With a fit to the RPA's screening (on r²SCAN's bands), we obtain for Cs2AlTiO3N [R3] a screening parameter of 1.32 Å⁻¹.
With r2SCAN, we obtain for LiRu$_7$Rh$_4$ [P$\bar{6}$m2] (spin-paired calculation) a calculated band-gap energy of 0.0 eV.
Calculations on SrWO4 [Ia-3d] with r²SCAN+U yield a density ρ of 5.45 g/cc and a decomposition energy ΔE$_d$ (compound minus competing phases) of 145 meV/atom. When SrWO4 (scheelite, I41/a) is measured, the density is 6.354 g/cm³.
Calculations on the (0001) surface of Na5Ca2LaN2 [P3m1] with r²SCAN+rVV10 yield a surface formation energy of 0.4 J m⁻².
Calculations on the (107) surface of Sc6Mg2Zn [I4/mmm] with LDA yield a surface formation energy of 1.3 J m⁻².
Calculations on gadolinium oxybromide (GdOBr) [P4/nmm] with r²SCAN+rVV10 (remark: without scattering by spins) yield a κ$_L$ along a at 300 K (BTE, r2SCAN) of 9.61 W m⁻¹ K⁻¹, a κ$_L$ along b at 300 K (r2SCAN, phonon BTE) of 9.61 W m⁻¹ K⁻¹, a phonon thermal conductivity along the c axis at 300 K from r2SCAN Boltzmann transport calculations of 1.19 W m⁻¹ K⁻¹, an isotopically pure average lattice thermal conductivity at 300 K (r2SCAN, BTE) of 6.88 W m⁻¹ K⁻¹ and a largest principal value of the r2SCAN BTE lattice thermal conductivity tensor at 300 K of 9.61 W m⁻¹ K⁻¹.
With r2SCAN, we obtain for B1 titanium carbide a density ρ of 4.91 g/cc, a decomposition energy ΔE$_d$ (compound minus competing phases) of -48 meV/atom, a cohesive energy E$_c$ of 7.13 eV atom⁻¹ and a DOS at the Fermi level of 0.12 per eV per atom. When it is measured, the density is 4.93 g/cm³ (fcc) and the cohesive energy is 7.15 eV per atom (NaCl type).
Calculations on CuAu-ordered CuAlSe2 [P-4m2] with r2SCAN yield a bulk modulus K of 73 GPa. Measurements on CuAlSe2 (chalcopyrite, I-42d) find a bulk modulus of 84 GPa.
With r2SCAN, we obtain for YBiO3 [R3c] an average volume per atom of 16 Å3/atom.
With Boltzmann equation in PET-MAD, on a structure that the potential relaxed and DFT didn't, we obtain for HfSnO$_4$ [Cmmm] (temperature: 300) a proportion of lattice thermal conductivity due to interband phonon tunnelling at 300 K (Boltzmann transport, machine-learned interatomic potential) of 0.68 %, a relative contribution of four-phonon processes to the scattering of heat-carrying modes at 300 K, from the Boltzmann transport equation with a machine-learned potential of 4.1 %, a phonon mean free path at 50% cumulative lattice thermal conductivity at 300 K (BTE, machine-learning potential) of 68.6 nm, a BTE-calculated a-axis lattice thermal conductivity κ$_L$ at T = 300 K using a machine learning potential (MLP) of 24.59 W m⁻¹ K⁻¹, a MLIP-BTE κ$_l$ ∥ b at 300 K of 26.53 W m⁻¹ K⁻¹ and a c-axis κ$_{lat}$ at 300 K from Boltzmann transport with a machine-learned force field of 44.56 W m⁻¹ K⁻¹.
Calculations on K$_4$MgBi$_2$ [R$\bar{3}$m] with r2SCAN yield a magnetization M of 0.0 μB/atom.
With r2SCAN, we obtain for the (10$\bar{1}$0) surface plane of Ba$_4$Pb$_3$Ti$_4$Nb$_4$O$_{24}$ [P$\bar{3}$m1] a surface formation energy of 1.0 J m⁻².
With r2SCAN, we obtain for the (001) surface of Zn3Ga3N5 [P2/m] a surface formation energy of 0.5 J m⁻².
Calculations on LiAuGa2Te4 [I-4] with strained cells' stresses (r²SCAN+rVV10) yield a longitudinal elastic constant supplied to AMSET of 66 GPa.
Calculations on the (02$\bar{2}$1) surface plane of BaSr$_3$In$_6$Ga$_2$Ge$_{15}$ [R3] with r2SCAN (remark: perhaps lowered by a distortion) yield a surface formation energy of 0.7 J m⁻².
Calculations on vanadium dioxyfluoride (VO$_2$F) [Pnma] with r²SCAN+rVV10 yield an average volume per atom of 12 Å3/atom.
Calculations on tin(II) bromide (SnBr$_2$) [P$\bar{3}$m1] with r2SCAN yield a density ρ of 4.29 g/cc, a decomposition energy ΔE$_d$ (compound minus competing phases) of 39 meV/atom and a cohesive energy E$_c$ of 2.77 eV atom⁻¹. Measurements on SnBr2 (Pnma) find a density of 4.923 g/cm³ and a cohesive energy of 193 kcal/mol, or 2.79 eV per atom (298 K).
With r²SCAN, Reuss's bound at 300 K, we obtain for Sc$_2$NiOs$_3$ [R$\bar{3}$m] a r2SCAN Reuss-averaged bulk modulus at 300 K of 214.7 GPa.
With r²SCAN0, we obtain for AlSnF5 [P212121] a calculated lowest direct bandgap of 7.03 eV, a density ρ of 4.24 g/cc and a decomposition energy ΔE$_d$ (compound minus competing phases) of 19 meV/atom.
With r²SCAN's bands fitted to HSE06's (with spin-orbit coupling), we obtain for Ba$_3$CaCe$_3$ThAs$_8$ [R$\bar{3}$m] (temperature: 600, bands: hse06, carriers: holes, doping: 19) an electronic band gap used (HSE06 hybrid functional, spin-orbit effects included) of 0.81 eV.
With r2SCAN, we obtain for Ca$_2$Tc$_6$Zn$_7$ [P31m] a density ρ of 7.01 g/cc, a decomposition energy ΔE$_d$ (compound minus competing phases) of 93 meV/atom, a cohesive energy E$_c$ of 3.55 eV atom⁻¹ and a DOS at the Fermi level of 0.43 per eV per atom.
Calculations on LuCuO$_2$ [Pnma] with an optimally tuned hybrid (PBE-based) yield a tuned short-range Hartree–Fock exchange fraction of 27.8 % and a Wannier function spread (tuning orbital) of 0.86 Å².
With r2SCAN, we obtain for ilmenite-type zinc metasilicate a static dielectric constant of 12.
Calculations on In$_2$AsP [P2/m] with r²SCAN+rVV10 yield a heat of formation of -0.3 eV atom⁻¹.
Calculations on the (10$\bar{1}$1) surface plane of Sb$_2$PTe$_3$I$_3$ [P31m] with r²SCAN+rVV10 yield a surface formation energy of 0.3 J m⁻².
Calculations on the (0 1 1) surface plane of Co$_2$TiO$_6$ [P2$_1$/c] with r2SCAN yield a surface formation energy of 1.4 J m⁻².
Calculations on BaLa2MnTeS4 [I4/mcm] with r2SCAN yield a largest atomic magnetic moment of 4.06 μ_B, a saturation magnetisation μ_0M_s of 0.00 T and an energy gain of the FM state over the most stable alternative spin configuration of -21 meV per magnetic atom.
With r²SCAN+U, we obtain for FeAl(BO$_3$)$_2$ [R$\bar{3}$] (remark: without LO-TO splitting) a highest phonon wavenumber at q = 0 (without LO–TO splitting) of 1249 cm^-1.
Calculations on Co2Be9Al [P-4m2] with r2SCAN yield a bulk modulus K of 158 GPa.
Calculations on Gd$_5$Y$_3$O$_{12}$ [I2$_1$2$_1$2$_1$] with HSE06 yield a calculated lowest direct bandgap of 5.33 eV and a calculated E$_g$ (with SOC) of 5.28 eV.
With r2SCAN, we obtain for the (0001) surface of MoO2F2 [R3c] a surface formation energy of 0.2 J m⁻².
Calculations on the (1 0 0) surface plane of Th3P4-type titanium(IV) nitride with r2SCAN (remark: may be polar) yield a surface formation energy of 1.4 J m⁻².